Calculated properties

Crystal  Space group  Case  Functional  Remark  ΔE_sub [eV]
K2TaSnO6  #225  germanium at the tin position (Ge_Sn), 1/4 substitution  PET-MAD-S 1.6 (machine-learned potential)  -  0.8
Pd12CuIn3  #123  mercury at the indium position (Hg_In) (site 1 of 2), 1/6 substitution  PBEsol  -  1.2
InGaSTe  #187  bismuth at the tellurium position (Bi_Te), 1/8 substitution  MACE-MPA-0+D3(BJ) (machine-learned potential)  -  0.9
Ba2NH  #160  carbon at the nitrogen position (C_N), 1/7 substitution  PBEsol  -  3.9
BaIr4Si4  #87  antimony at the silicon position (Sb_Si), 1/12 substitution  PBEsol  -  2.2
Sr2ZnTe2F2  #115  bromine at the fluorine position (Br_F) (site 2 of 2), 1/8 substitution  SCAN+rVV10  doubtful: it includes the strain energy of another functional's geometry  4.1
cubic SrTiO3  Pm-3m  Rh substituting for Sr, 1 in 8  PBEsol  doubtful: the cell's symmetry or starting geometry may have kept it from a lower structure  9.8
K5PdO2Br  P4/mmm  Cs substituting for K (10-fold site), 1 in 20  r2SCAN+rVV10  -  0.1